Calculated properties

Q: What does PBEsol give for HgAsP [R3m]?
A: The lattice parameter a is 3.390 angstrom, the unit-cell parameter c is 21.50 angstrom, the mass per unit volume is 7.132 g cm⁻³ and the mean nearest-neighbour (NN) spacing is 2.709 angstrom.